First-principles data

- amorphous SiO2 surface with an OH density of 4.1 nm⁻², dicarbonyl(cyclopentadienyl)(ethyl)ruthenium adsorbed on a full inhibitor layer of (dimethylamino)trimethylsilane (bound by SiMe3(NMe2) + H* → SiC3H9* + C2H7N; 2.8 per nm²), surface cell area 1.45 nm²: transition-state theory on ωB97M-V//r²SCAN+rVV10 (remark: not checked against measurements; one patch of a glass that a learned potential made; the slab has a lower form; with estimated vibrations) log10(k_des/s⁻¹) for molecular desorption at 150 °C 10.8, log10(k_des/s⁻¹) for molecular desorption at 250 °C 12.2, log10(k_des/s⁻¹) for molecular desorption at 350 °C 13.1
- hydrogen-passivated Si0.5Ge0.5(100)-(2×1) surface with a single H on every dimer atom, aniline adsorbed, surface cell area 1.22 nm²: transition-state theory on optB88-vdW//r²SCAN+rVV10 (remark: not checked against measurements; one random arrangement of the alloy) log10(k_des/s⁻¹) for molecular desorption at 150 °C 11.3, log10(k_des/s⁻¹) for molecular desorption at 250 °C 12.3, log10(k_des/s⁻¹) for molecular desorption at 350 °C 12.9
- clean Ru(0001), HfCl4 adsorbed on a full inhibitor layer of C6H6 (bound by C6H6 → C6H6*; 2.5 per nm²), surface cell area 1.57 nm²: transition-state theory on rev-vdW-DF2//r²SCAN+rVV10 (remark: not checked against measurements; with estimated vibrations) log10(k_des/s⁻¹) for molecular desorption at 150 °C 12.6
- clean Cu(111), MoO2Cl2 adsorbed on a full inhibitor layer of butylphosphonic acid (bound by BuPO3H2 → PC4H10O3* + ½ H2; 5.4 per nm²), less one molecule per cell,, surface cell area 1.48 nm²: transition-state theory on r²SCAN+rVV10 (remark: not checked against measurements; the reference layer relaxed to a lower form; with estimated vibrations) log10(k_des/s⁻¹) for molecular desorption at 250 °C 12.5
- bare TiN(100), (2,4-dimethylpentadienyl)(ethylcyclopentadienyl)ruthenium adsorbed on a full inhibitor layer of acetylacetone (enol) (bound by Hacac → C5H7O2* + ½ H2; 3.4 per nm²), less one molecule per cell,, 1.78 nm² cell: transition-state theory on optB88-vdW//r²SCAN+rVV10 (remark: not checked against measurements; its electronic state is in doubt; with estimated vibrations) log10(k_des/s⁻¹) for molecular desorption at 150 °C 11.1, log10(k_des/s⁻¹) for molecular desorption at 250 °C 12.6
- amorphous Si3N4 with 4.3 NH2 and 4.3 NH per nm², MoCl5 adsorbed on a full inhibitor layer of CF3C2H4SH (bound by CF3C2H4SH + NH2* → C3H4SF3* + NH3; 3.4 per nm²), 1.16 nm² cell: transition-state theory on HSE06-D3(BJ)//r²SCAN+rVV10 (remark: not checked against measurements; one patch of a glass that a learned potential made; the slab has a lower form; with estimated vibrations) log10(k_des/s⁻¹) for molecular desorption at 250 °C 12.2
- Si(100)-2×1:Cl, with a single Cl on every dimer atom, GeCl4 adsorbed, surface cell area 1.18 nm²: transition-state theory on optB88-vdW//r²SCAN+rVV10 (remark: not checked against measurements) log10(k_des/s⁻¹) for molecular desorption at 150 °C 12.3, log10(k_des/s⁻¹) for molecular desorption at 250 °C 13.0
- amorphous Ta2O5 surface with an OH density of 4.7 nm⁻², tetrakis(dimethylamido)hafnium adsorbed on a full inhibitor layer of butylphosphonic acid (bound by BuPO3H2 + OH* → PC4H10O3* + H2O; 4.7 per nm²), surface cell area 1.27 nm²: transition-state theory on optB88-vdW//r²SCAN+rVV10 (remark: not checked against measurements; one patch of a glass that a learned potential made; the slab has a lower form; with estimated vibrations) log10(k_des/s⁻¹) for molecular desorption at 150 °C 8.7, log10(k_des/s⁻¹) for molecular desorption at 250 °C 10.7, log10(k_des/s⁻¹) for molecular desorption at 350 °C 12.0